We ran DFT-r2SCAN on the Σ5 (310)[001] symmetric tilt coincidence-site-lattice boundary in CsCl-type RhAl with Nb occupying the Al site (Al substitutional site, 1.3 Å off the boundary plane, 1 solute/0.84 nm²) (remark: not checked against measurements) and found that its segregation energy from a substitutional site in bulk RhAl (negative if bound) is -0.39 eV.